Computed values

* LuOH [#166]: MACE-MPA-0 (machine-learned potential) second-order elastic constant C44 70.64 GPa, ν_VRH 0.258, polycrystalline longitudinal sound velocity 4.645 km/s, S-wave velocity of the polycrystalline material 2.652 km/s, Debye temperature from elastic constants 389.4 K
* CeTeCl [P4/nmm]: rMS-RPBEl heat of formation -1.72 eV atom⁻¹
* LaSF [#166]: r²SCAN (remark: without LO-TO splitting) highest-frequency Γ mode without LO–TO splitting 379 cm^-1
* Na3Br2Cl [#63]: SevenNet-l3i5 (machine-learned potential) bulk modulus B0 20 GPa
* Li2RbSb [#225]: PBEsol reciprocal of the direction-averaged inverse hole effective mass 0.215 m0, G_Hill 8.46 GPa, E_Hill 22.81 GPa, second-order elastic constant C11 60.19 GPa, second-order elastic constant C12 7.61 GPa
* Heusler Co2MnSi [#225], +3% biaxial strain in the (110) plane: HSE06 D(E) averaged from about 0.2 eV below to about 0.2 eV above EF 0.304 states/eV per atom, DOS spin polarization near EF 14.22 %, largest atomic spin magnetic moment 3.558 Bohr magnetons, E(ε) − E(0) 22.58 meV atom⁻¹, avg. in-plane stress (+ = tension) 9.912 GPa; vs experimental value: unstrained Co2MnSi (Heusler, Fm-3m): ordered moment = 3.57 μB (for Mn)
* CuLaAs [#194]: r²SCAN D(E) averaged from about 0.2 eV below to about 0.2 eV above EF 0.709 states/eV per atom
* Al2ScYN4 [#12]: PET-OMat-S+D3(BJ) (machine-learned potential) cell volume per atom 10.5 Å³/atom
* SnRu3Sc2 [#12]: HISS calculated bandgap energy 0.00 eV
* Al2GaBP4 [#160], -2.4% biaxial strain in the (0001) plane: PBEsol (remark: doubtful) static dielectric constant ε0 11.2
* PdBi2 [#12]: WC D(E) averaged from about 0.4 eV below to about 0.4 eV above EF 0.432 states/eV per atom
* Mg4Ga2AsPN8 [Pm]: r²SCAN ⟨ε∞⟩ 4.518, mean long-wavelength refractive index 2.126
* Ga3In2Bi5 [I-4m2], +0.8% biaxial strain in the (100) plane: PBEsol (remark: without LO-TO splitting) highest-frequency Γ mode without LO–TO splitting 178 cm^-1
* AuKO2 [#63], -1.5% biaxial strain in the (001) plane: PBEsol static dielectric constant ε0 6.1
* Ti2ZrPb3O9 [#99]: r²SCAN me* 0.92 m0
* Ca3SrSiGeO8 [#5]: r²SCAN+D3(BJ) heat of formation -3.07 eV atom⁻¹